r²SCAN predicts that ilmenite AgSbO3 (space group R-3) (no spin) has a theoretical density of 6.67 g/cm³ and an atomisation energy per atom of 3.92 eV atom⁻¹.

r2SCAN+rVV10 predicts that HfZr2N (space group C222_1) has a theoretical density of 8.71 g/cm³, an energy relative to competing phases of 5 meV/atom, an atomisation energy per atom of 6.94 eV atom⁻¹ and a total density of states (TDOS) at E_F of 0.34 per eV per atom.

r²SCAN gives InHf4N3 (space group P6_3/mmc) a theoretical density of 12.79 g/cm³, an energy relative to competing phases of 6 meV/atom, an atomisation energy per atom of 6.80 eV atom⁻¹ and a total density of states (TDOS) at E_F of 0.22 per eV per atom.

r2SCAN+rVV10 predicts that Y2InSe (space group R-3m) has a theoretical density of 5.86 g/cm³, an atomisation energy per atom of 4.82 eV atom⁻¹ and a total density of states (TDOS) at E_F of 0.423 per eV per atom.

In experiments on Zr5Si3 (P63/mcm), the density is 6.04 g/cm³ (X-ray). r²SCAN gives D88 Zr5Si3 a theoretical density of 5.82 g/cm³, an energy relative to competing phases of 22 meV/atom, an atomisation energy per atom of 6.17 eV atom⁻¹ and a total density of states (TDOS) at E_F of 0.37 per eV per atom.

Measurements on HfAl2 (P63/mmc) find a density of 7.532 g/cm³ (X-ray). r²SCAN predicts that C14 HfAl2 (space group P63/mmc) has a theoretical density of 7.53 g/cm³, an energy relative to competing phases of -51 meV/atom, an atomisation energy per atom of 5.03 eV atom⁻¹ and a total density of states (TDOS) at E_F of 0.28 per eV per atom.

r²SCAN gives Pt2InSn (space group P6_3/mmc) a theoretical density of 13.48 g/cm³, an atomisation energy per atom of 4.71 eV atom⁻¹ and a total density of states (TDOS) at E_F of 0.227 per eV per atom.

In the lab, MnTiO3 (R3c) shows a density of 4.68 g/cm³ (LiNbO3 structure (MnTiO3-II)). r2SCAN+U+rVV10 predicts that manganese metatitanate (space group R3c) has a theoretical density of 4.69 g/cm³ and an energy relative to competing phases of 34 meV/atom.